Calculated properties

AlIn3Zn2O8 [No. 166], neutral Al antisite on the Zn site (AlZn), 28-atom cell, chemical potentials of the pure elements | r²SCAN+D3(BJ)-ATM | defect formation energy: -1.55 eV
Al2WTi3 [No. 123], neutral vacant W site (VW), 24-atom cell, chemical potentials of the pure elements | r2SCAN | defect formation energy: 2.49 eV
MgBaAsH [No. 129], neutral H self-interstitial (H(i)), 32-atom cell, chemical potentials of the pure elements | PBEsol | defect formation energy: 1.13 eV
Zn10AuPt4 [No. 12], neutral Au antisite on the Pt site (AuPt) (site 1 of 2), 45-atom cell, chemical potentials of the pure elements | r2SCAN | defect formation energy: 0.72 eV
CaI2 (calcium diiodide) [No. 166], neutral vacant I site (VI), 36-atom host supercell, I-rich regime | r²SCAN+D3(BJ) | defect formation energy: 4.15 eV
Ag2LaO4 [No. 88], neutral vacant La site (VLa), 28-atom cell, chemical potentials of the pure elements | r²SCAN+D3(BJ) | defect formation energy: 11.26 eV
AlZn7Sr2 [No. 115], neutral Al self-interstitial (Al(i)), 30-atom cell, chemical potentials of the pure elements | HSE06 (remark: doubtful: it includes the strain energy of another functional's geometry) | defect formation energy: 1.38 eV
Zn2Mg7Ca3 [No. 12], neutral H interstitial (H(i)), 36-atom cell, chemical potentials of the pure elements | r2SCAN (remark: doubtful: the cell, or its vacuum, may be too small for this result) | defect formation energy: -0.41 eV